DFT results

With r2SCAN, we obtain for an O interstitial (O(i)) in Ni7PdSi8 [No. 2] a binding energy of a single interstitial O atom of 0.51 eV, a relaxation volume of one O interstitial of 8.6 Å3 and a change in the cell's net magnetic moment due to a single oxygen interstitial of 0.00 μ_B.

Calculations on the rock-salt HfC (100) surface [No. 225] with r2SCAN yield an E_vac − E_F of 4.13 eV. In experiments on the (100) surface of HfC (Fm-3m), the work function is 3.26 eV (single crystal, (100) face, cold field emission tip, from FN slope and energy distribution, field emission FN plot).